First-principles data

LAK on r²SCAN geometries run on amorphous Ga2O3, O atom (bonded to 3 Ga at 1.82 to 2.02 Å), sample 8, generated by quenching, no defect introduced (remark: such values missed their lab check; a learned potential made the glass; the sign means little, as η is near 1) finished: ¹⁷O QCC (C_Q) = -4.58 MHz
LAK on r²SCAN geometries run on amorphous In-Ga-Zn-O (In:Ga:Zn = 3:1:1), O atom (bonded to 1 In and 2 Zn; 3.18 Å from the defect) at an O vacancy holding two H (charge 0; as two H on metals; the missing O was bonded to 2 In and 1 Ga; nearest metals In at 1.8 Å, Ga at 2.0 Å, In at 2.9 Å, Zn at 3.1 Å and In at 3.3 Å) (remark: such values missed their lab check; a learned potential made the glass; includes a lasting rearrangement of the glass) finished: ¹⁷O QCC (C_Q) = 5.17 MHz
HSE06 on r²SCAN geometries run on amorphous In-Ga-O with In:Ga = 1:2, O atom (bonded to 1 In and 2 Ga; 2.37 Å from the defect) at interstitial H (charge -1; as a hydroxyl; nearest metals Ga at 2.4 Å, Ga at 2.4 Å, Ga at 2.5 Å, In at 2.6 Å and Ga at 3.1 Å) (remark: such values missed their lab check; a learned potential made the glass; metals trap two of the electrons, and in HSE06 such forms are almost never as stable as charge +1; includes a lasting rearrangement of the glass) finished: ¹⁷O QCC (C_Q) = 5.42 MHz
r2SCAN meta-GGA run on amorphous In-Ga-O with In:Ga = 3:1, O atom (bonded to 2 In and 2 Ga; 3.30 Å from the defect) at interstitial H (charge +1; as a hydroxyl; nearest metals Ga at 2.5 Å, In at 2.6 Å, In at 2.9 Å, In at 3.0 Å and In at 3.1 Å) (remark: such values missed their lab check; a learned potential made the glass) finished: ¹⁷O QCC (C_Q) = -3.65 MHz, quadrupole asymmetry parameter η = 0.49
LAK on r²SCAN geometries run on amorphous In-Ga oxide (In:Ga = 1:5), O atom (bonded to 1 In and 2 Ga; to 3 Ga without the defect; 2.06 Å from the defect) at an O vacancy holding one H (charge +1; as H on metal; the missing O was bonded to 1 In and 2 Ga; nearest metals Ga at 1.7 Å, In at 2.2 Å, Ga at 2.8 Å, Ga at 3.0 Å and Ga at 3.3 Å) (remark: such values missed their lab check; a learned potential made the glass; includes a lasting rearrangement of the glass) finished: ¹⁷O QCC (C_Q) = 5.19 MHz
r²SCAN with semicore states run on amorphous In-Ga-O with In:Ga = 1:1, O atom (bonded to 2 In and 1 Ga at 1.80 to 2.17 Å), sample 5, generated by quenching, no defect introduced (remark: such values missed their lab check; a learned potential made the glass) finished: ¹⁷O QCC (C_Q) = 4.29 MHz
r2SCAN meta-GGA run on amorphous Ga-Zn-O with Ga:Zn = 2:1, O atom (bonded to 1 Ga and 2 Zn; 3.21 Å from the defect) at an O vacancy holding one H (charge +1; as H on metal; the missing O was bonded to 2 Ga and 1 Zn; nearest metals Zn at 1.7 Å, Ga at 1.8 Å, Ga at 3.1 Å, Ga at 3.3 Å and Ga at 3.3 Å) (remark: such values missed their lab check; a learned potential made the glass) finished: ¹⁷O QCC (C_Q) = -3.73 MHz, quadrupole asymmetry parameter η = 0.88
LAK on r²SCAN geometries run on amorphous Ga-Zn oxide (Ga:Zn = 5:1), O atom (bonded to 1 Ga and 2 Zn at 1.86 to 1.93 Å), defect-free, quenched sample 4 (remark: such values missed their lab check; a learned potential made the glass) finished: ¹⁷O QCC (C_Q) = 4.97 MHz